Computed values

H-terminated Si(100)-(2×1), one H per dimer atom, etch step (*Si)2(*SiH)GeH + H2O2(g) → (*Si)2GeH(OH) + *SiH(OH) (H2O2 breaking the Ge-Si dimer bond; Ge in place of the reacting Si atom), 1.18 nm^2 surface supercell / r2SCAN+rVV10 / product-state length of the new Ge-O bond 1.83 Å / product-state length of the new Si-O bond 1.63 Å